r2SCAN+rVV10 gives Ba8Ga3 in C2/m an energy of formation of -0.28 eV per atom.
r2SCAN+U+rVV10 predicts that MnTa2F12 in R-3 has an energy of formation of -3.40 eV per atom.
DFT (r2SCAN) gives NaLi2Hg2Zn7In3S15 in Cm an energy of formation of -0.91 eV per atom.
r2SCAN+rVV10 predicts that Cd3BeTe4 in P-43m has an energy of formation of -0.47 eV per atom.
DFT (r2SCAN) predicts that Hf3AlB4 in P-6m2 has an energy of formation of -0.89 eV per atom.
DFT (r2SCAN) predicts that Mg3Ni20Si6 in Fm-3m has an energy of formation of -0.32 eV per atom.
r2SCAN+U predicts that Mg21V2O24 in P2/m has an energy of formation of -2.97 eV per atom.
DFT (r2SCAN) predicts that MgTe in Pnnm has an energy of formation of -1.03 eV per atom. As measured, MgTe (phase not stated) has a formation enthalpy of -50 kcal/mol (298 K).